Sn₄Mg₂NaKO₁₀F₂ (space group C2/m) / r2SCAN+rVV10 / volume per atom: 15.4 Å³/atom
MgPd5 (space group Cmmm), +2.4% biaxial strain in the (001) plane / GGA-PBEsol / lowest Γ-point phonon frequency excluding acoustic modes (imaginary reported as negative): 110.3 1/cm
VTa₃Hf₂C₆ (space group P-3m1) / PBEsol+DMFT / calculated bandgap energy: 0.00 eV
Ga₂Co₃Ge (space group Cmmm), applied [100]–[001] shear of +3.6% / r²SCAN / average nearest-neighbor distance: 2.427 Å / smallest first-neighbour distance of cobalt: 2.417 Å / longest Co–X distance (X = first-shell neighbor): 2.971 Å
RbKNb2O6 (space group I4mm) / GGA-PBEsol (remark: doubtful) / me*: 0.40 mₑ
Ni₃Pt₆CoFe₂ (space group C2/m) / r2SCAN+rVV10 / magnetization M: 1.17 Bohr magnetons per atom
PbSrP (space group P4/nmm), at p = 1.5 GPa / GGA-PBEsol / electronic density of states near the Fermi level (within about 0.2 eV): 0.255 states/eV per atom
InBaO₆I (space group P312) / r²SCAN / me*: 0.52 mₑ